First-principles data

HSE06 predicts that TlSrNbS4 [#11] has a calculated smallest direct gap of 2.97 eV, a calculated fundamental gap including spin–orbit effects of 2.96 eV and a calculated spin-orbit-corrected direct band-gap energy of 2.96 eV.
HSE06 predicts that SrYFe2O6 [#31] has a calculated smallest direct gap of 0.13 eV.
r2SCAN gives Rb2Ga2O(OH)6 [#41] a calculated smallest direct gap of 4.55 eV.
HSE06 gives Rb8Sb2Se [Immm] a calculated smallest direct gap of 1.05 eV, a calculated fundamental gap including spin–orbit effects of 0.87 eV and a calculated spin-orbit-corrected direct band-gap energy of 0.96 eV.
HSE06 predicts that Sr(OH)Cl·4H2O [#2] has a calculated smallest direct gap of 6.35 eV and a calculated fundamental gap including spin–orbit effects of 6.35 eV.
r2SCAN+rVV10 predicts that CsKAgI3 [#11] has a calculated smallest direct gap of 3.04 eV and a calculated fundamental gap including spin–orbit effects of 2.79 eV.
HSE06 predicts that SnTaO3 [#5] has a calculated smallest direct gap of 0.11 eV and a calculated fundamental gap including spin–orbit effects of 0.00 eV.
HSE06 gives β-copper monoiodide [#164] a calculated smallest direct gap of 2.95 eV, a calculated fundamental gap including spin–orbit effects of 2.64 eV and a calculated spin-orbit-corrected direct band-gap energy of 2.64 eV. In the lab, CuI (cubic (Td)) shows a band gap of 3.12 eV (single crystal, direct). In the lab, CuI (γ, F-43m) shows a band gap of 3.1 eV (direct).